Computed values

free-standing rutile (P42/mnm) TiO2(110) slab with 4 cation layers, 2×1 in-plane cell, uptake of 4 HF per face per 38 Å²
functional: PBEsol on r2SCAN+rVV10 geometries
remark: not checked against measurements; these methods wrongly put other TiO2 phases below rutile
energy above the bulk rutile polymorph (P42/mnm) plus free HF at 0 K: -305.2 meV per cation